{"compound": "TaFePt2", "space_group": "I4/mmm", "system": "(100) surface, 3.8 Å film", "method": "v2-sregTM", "remark": "doubtful", "spin polarisation near the Fermi level [%]": 16.32}